r2SCAN gives Al2CrIr2MgTi2 in P-4m2, No. 115 an orbital-resolved DOS at EF for Ti 3d (eV⁻¹ per Ti atom) of 0.21, an orbital-resolved DOS at EF for Cr 3d (eV⁻¹ per Cr atom) of 0.68, an orbital-resolved DOS at EF for Ir 5d (eV⁻¹ per Ir atom) of 0.084 and an orbital-resolved DOS at EF for Al 3p (eV⁻¹ per Al atom) of 0.044.